First-principles data

Within r²SCAN+rVV10, amorphous Hf72Sr28 oxynitride with 18% N (remark: a learned potential made the glass) is found to have a Cahill-Pohl minimum thermal conductivity at 300 K of 0.77 W/(m K), a Cahill-Pohl minimum thermal conductivity at high temperature of 0.84 W/(m K), a longitudinal speed of sound of 4.38 km/s and a transverse speed of sound of 2.23 km/s.
amorphous germanium-tellurium-sulfur (40 at.% Ge, 43 at.% Te and 17 at.% S) was studied in r²SCAN+rVV10 (remark: a learned potential made the glass; its conductivities tend to be high), where its Cahill-Pohl minimum thermal conductivity at 300 K equals 0.30 W/(m K), its Cahill-Pohl minimum thermal conductivity at high temperature equals 0.30 W/(m K), its longitudinal speed of sound equals 2.51 km/s and its transverse speed of sound equals 1.38 km/s.
amorphous Hf20Zr9.3Si4O66.7 was studied in r²SCAN+rVV10 (remark: a learned potential made the glass), where its Cahill-Pohl minimum thermal conductivity at 300 K equals 0.97 W/(m K), its Cahill-Pohl minimum thermal conductivity at high temperature equals 1.1 W/(m K), its longitudinal speed of sound equals 5.05 km/s and its transverse speed of sound equals 2.68 km/s.
amorphous Al36Si4.9O49.6N9.5 was studied in r²SCAN+rVV10 (remark: a learned potential made the glass), where its Cahill-Pohl minimum thermal conductivity at 300 K equals 1.4 W/(m K), its Cahill-Pohl minimum thermal conductivity at high temperature equals 2.0 W/(m K), its longitudinal speed of sound equals 8.38 km/s and its transverse speed of sound equals 4.58 km/s.
amorphous Si28.2Y6.2O65.6 was studied in r²SCAN+rVV10 (remark: a learned potential made the glass), where its Cahill-Pohl minimum thermal conductivity at 300 K equals 0.99 W/(m K), its Cahill-Pohl minimum thermal conductivity at high temperature equals 1.1 W/(m K), its longitudinal speed of sound equals 5.52 km/s and its transverse speed of sound equals 3.15 km/s.
Within r²SCAN+rVV10, amorphous Al68Hf19Si13 oxide (remark: a learned potential made the glass) is found to have a Cahill-Pohl minimum thermal conductivity at 300 K of 1.2 W/(m K), a Cahill-Pohl minimum thermal conductivity at high temperature of 1.4 W/(m K), a longitudinal speed of sound of 6.17 km/s and a transverse speed of sound of 3.42 km/s.
Within r²SCAN+rVV10, amorphous ITO (Sn:In = 53:47) (remark: a learned potential made the glass) is found to have a Cahill-Pohl minimum thermal conductivity at 300 K of 0.94 W/(m K), a Cahill-Pohl minimum thermal conductivity at high temperature of 1.1 W/(m K), a longitudinal speed of sound of 5.14 km/s and a transverse speed of sound of 2.66 km/s.
amorphous Zr20.9Si9.4Sr4.5O65.2 was studied in r²SCAN+rVV10 (remark: a learned potential made the glass), where its Cahill-Pohl minimum thermal conductivity at 300 K equals 1.0 W/(m K), its Cahill-Pohl minimum thermal conductivity at high temperature equals 1.2 W/(m K), its longitudinal speed of sound equals 5.69 km/s and its transverse speed of sound equals 3.02 km/s.
Within r²SCAN+rVV10, amorphous silicon-arsenic-tellurium-selenium (31 at.% Si, 19 at.% As, 13 at.% Te and 37 at.% Se) (remark: a learned potential made the glass; its conductivities tend to be high) is found to have a Cahill-Pohl minimum thermal conductivity at 300 K of 0.30 W/(m K), a Cahill-Pohl minimum thermal conductivity at high temperature of 0.30 W/(m K), a longitudinal speed of sound of 2.50 km/s and a transverse speed of sound of 1.38 km/s.
Within r²SCAN+rVV10, amorphous silicon-arsenic-tellurium-sulfur (10 at.% Si, 5 at.% As, 50 at.% Te and 35 at.% S) (remark: a learned potential made the glass; the alloy has partly unmixed; its conductivities tend to be high) is found to have a Cahill-Pohl minimum thermal conductivity at 300 K of 0.25 W/(m K), a Cahill-Pohl minimum thermal conductivity at high temperature of 0.25 W/(m K), a longitudinal speed of sound of 2.20 km/s and a transverse speed of sound of 1.17 km/s.
Within r²SCAN+rVV10, amorphous germanium-arsenic-selenium (35 at.% Ge, 17 at.% As and 48 at.% Se) (remark: a learned potential made the glass; its conductivities tend to be high) is found to have a Cahill-Pohl minimum thermal conductivity at 300 K of 0.34 W/(m K), a Cahill-Pohl minimum thermal conductivity at high temperature of 0.34 W/(m K), a longitudinal speed of sound of 2.69 km/s and a transverse speed of sound of 1.48 km/s.
Within r²SCAN+rVV10, amorphous Al18.2Si18.2O63.6 (remark: a learned potential made the glass) is found to have a Cahill-Pohl minimum thermal conductivity at 300 K of 1.2 W/(m K), a Cahill-Pohl minimum thermal conductivity at high temperature of 1.4 W/(m K), a longitudinal speed of sound of 6.40 km/s and a transverse speed of sound of 3.67 km/s.